Simulation summary

the gas-phase reaction Rh(iPr-amd)(cod) → Rh(cod) + iPr-amd, cod: 1,5-cyclooctadiene, iPr-amd: N,N'-diisopropylacetamidinato / PBE0-D3(BJ) / shortest Rh-N bond length to the leaving ligand in the reactant: 2.082 Å / r_max(Rh–N), leaving ligand, reactant: 2.094 Å / sum of Wiberg-Mayer bond orders to the leaving ligand: 0.82 / atoms-in-molecules (AIM) charge on the leaving ligand in the reactant: -0.47 e / vertical bond dissociation energy, electronic energy only: 421 kJ mol⁻¹